Crystal & Symmetry & Functional & Result \\
\hline
orthorhombic ordered CdSe0.75S0.25 & Pmn21 & r2SCAN+rVV10 & mean Cd Bader volume 21.7 Å3; mean Se Bader volume 34.5 Å3; mean S Bader volume 30.1 Å3 \\
monoclinic lanthanum ruthenium carbide La3RuC4 & C2/m & DFT-r2SCAN & formation energy -0.34 eV atom⁻¹ \\